| Compound | Case | Theory | Remark | Result |
|---|---|---|---|---|
| the reaction SiH3OH* → SiH3* + OH* on Mo(111) | - | harmonic transition-state theory on RPBE//rev-vdW-DF2 | it probably has a faster way to split; only an estimate, as no saddle converged | lg(k_fwd/s⁻¹) at 200 °C 12.0; lg(k_fwd/s⁻¹) at 300 °C 12.2; lg(k_fwd/s⁻¹) at 400 °C 12.4; base-10 logarithm of the per-site reverse rate constant in s⁻¹ at 300 °C and unit coverages 1.2; log10 γ at 300 °C, γ = reaction probability per gas-surface collision 0.0 |
| CrO2Cl2 adsorbed on the hydroxylated α-Al2O3 (0001) surface (15.3 bridging OH nm⁻²) | molecularly adsorbed at 0.73 per nm² | r²SCAN+rVV10 | the gap nearly closes, so it's sensitive to the cell and method | surface deformation energy 0.02 eV; deformation energy of the adsorbate 0.04 eV; interaction energy of the deformed adsorbate and surface -0.61 eV; Ec^nl contribution to E_ads -0.28 eV; zero-point energy change upon adsorption (ΔZPE) 0.01 eV; highest adsorbate harmonic frequency 1077 cm-1 |
| bare W(110) | ordered monolayer of the phosphonic acid C10H6F17O3P (R-PO(OH)2 → RPO3H* + ½ H2, R = 1H,1H,2H,2H-perfluorodecyl), 2.83 molecules per nm², 1 per cell | BEEF-vdW on rev-vdW-DF2 geometries | this kind of calculation missed its lab check; such changes were mostly too negative | coating-induced work function change -1.68 eV |
| InGaZnO4 (R3m) with Tl on 25% of the Ga sites (3.1×10²¹ cm⁻³) | crystal with Ga and Zn in separate layers, periodic array of neutral dopants, at the undoped r2SCAN lattice, no spin-orbit coupling | TASK on r²SCAN geometries | not checked against measurements | calculated host Eg without dopants 2.669 eV; calculated Eg between filled and empty bands (doped supercell, sampled k-points) 2.118 eV |
| InGaZnO4 (amorphous, low density, 5.24 g/cm³) | H atom (of a hydroxyl; nearest O at 0.972 and 2.28 Å; its O has Zn at 2.01 Å (which has 4 O), In at 2.26 Å (6 O), In at 2.29 Å (3 O)) at interstitial H (charge -1; as a hydroxyl; nearest metals Zn at 2.4 Å, Ga at 2.6 Å, In at 2.6 Å, In at 2.7 Å and Ga at 2.9 Å) | LAK on r²SCAN geometries | such values missed their lab check, which had only other elements; a learned potential made the glass; metals trap two of the electrons, and in HSE06 such forms are almost never as stable as charge +1 | ²H NMR quadrupolar coupling parameter C_Q 0.281 MHz; quadrupolar asymmetry 0.04 |
| freestanding (001)-oriented antipolar Pbca ZrO2 thin film with a thickness of 2 cation layers | indices defined for lattice constants 10.1, 5.3, 5.1 Å, nothing adsorbed | HSE06 on r²SCAN+rVV10 geometries | not checked against measurements | total energy of the corresponding bulk phase relative to the bulk m-phase (P21/c) 55.1 meV per cation |
| transition state in the aqueous cleavage of the Si-O bond of Si(CH3)2F-OSiH3 (a cluster model of a low-k organosilicate) by HF with H3O⁺ | 3 further explicit waters, etchant at 1 mol/L, its parts already together, direct path with no adduct; at this point: Si-F forms, Si-O breaks and 3 H transfers | ωB97M-V/SMD//B3LYP-D4 | - | Si-O WBO (bond to leaving group) 0.56; net atomic charge of the silicon centre from intrinsic atomic orbitals 1.72 e; IAO charge on the leaving O -0.98 e; Wiberg bond order (WBO) of the forming silicon–fluorine bond 0.24 |
| reaction TiClBr2(g) → TiClBr(g) + Br(g) | - | ωB97M-V//ωB97X-D3(BJ) | not checked against measurements | ΔE_diss(0 K) 3.59 eV |
| dissociation of SiClN(C(CH3)(NCH3))(CH3)* into Me-amd* and SiCl* on Si-terminated CoSi2(111) | Me-amd: N,N'-dimethylacetamidinate | r²SCAN+rVV10//rev-vdW-DF2 | the same calculation in rev-vdW-DF2 missed its lab check | ETS − EIS, with the adsorbed reactant as initial state 1.22 eV |
| the reaction SiFI2* → SiFI* + I* on Si-terminated PtSi(011) (axes b < a < c) | - | rev-vdW-DF2 | the saddle has no imaginary mode on a rigid slab | silicon-iodine distance in the activated complex (bond being broken) 2.83 Å; q_ads(TS), net Bader charge 0.02 e; E_ZPE(TS) − E_ZPE(IS) -0.02 eV |
| gallium(III) nitride | point defect Cr_Ga, net spin moment: 3 μB for charge 0, 4 μB for charge -1 | HSE06 | such values missed their lab check | full width at half maximum of the emission band at 0 K for hole capture at charge -1 0.49 eV |
| reconstruction of the clean β-phase Ga2O3 (010) face, after HCl adsorption (10.2 molecules nm⁻²) | 1.37 nm² surface cell | r²SCAN+rVV10 | a rebuilt layer, which a real surface needn't reach; from a provisional projection | ICOHP(H-O), mean for added H bonded to 1 O -9.09 eV; mean H-O bond order (ICOBI) for added H bonded to 1 O 0.73 |